[r²SCAN+SOC] ordered Ta₀.₅Nb₀.₅W(110) in Fm3̄m, 4.5 Å film: work function Φ = 4.6 eV
[PBEsol] LaAuCuGa₂ in P4/nmm: formation energy from the elements = -0.6 eV/atom
[LDA] CaAg2S2 in P-3m1: softest optical mode frequency at q = 0 (negative if unstable) = 83.24 cm-1
[PBEsol+DMFT] Hf₂Ge in I4/mcm, Pd(Hf), 1 in 16: maximum PM-phase persistent d-shell moment = 0.027 Bohr magnetons, largest instantaneous d-electron local moment = 0.816 Bohr magnetons
[HISS] germanium dioxide, (001)-oriented slab, about 10 Å thick, with S for the outermost O: calculated bandgap energy = 1.5 eV
[PBEsol] Y₃Sb₂S in P3̄m1: calculated bandgap energy = 0.0 eV
[r²SCAN+rVV10] MgAg₈Sn₂(110) in C2/m, 11.8 Å film (remark: doubtful: it includes the strain energy of another functional's geometry): surface energy = 1.2 J/m^2
[HSE06] HgMoNi₂ in P4/mmm: cell volume per atom = 14 Å3/atom